4H-SiC, pair made of B at the Si position and Mg at the Si position (B_{Si}–Mg_{Si}), 4H polytype, charge -2, spin 1/2, on the quasi-cubic site of Si and the quasi-cubic site of Si, about C1 symmetry, nucleus: Si with 4 C at 1.87 to 1.90 Å, 1.87 Å from the atom with the most spin by r²SCAN on HSE06 geometries → net spin on the atom (in its Voronoi cell) 0.003 electrons
m-HfO2, Cd at the Hf position (Cd_{Hf}), charge -1, spin 1/2, about C1 symmetry, nucleus: Cd with 7 O at 2.15 to 2.46 Å, part of the defect, 2.46 Å from the atom with the most spin by PBEsol on HSE06 geometries (remark: this charge is never the stable one) → net spin on the atom (in its Voronoi cell) 0.035 electrons
diamond cubic Si (Fd-3m), Pt on Si's site next to S on Si's site, charge 0, spin 1, about C3v symmetry, nucleus: Si with 1 Pt at 2.32 Å and 3 Si at 2.34 to 2.36 Å, 2.32 Å from the atom with the most spin, mean of 3 alike by DD-PBE0 on HSE06 geometries (remark: the ground state is unsure; sensitive to the k-mesh) → net spin on the atom (in its Voronoi cell) 0.188 electrons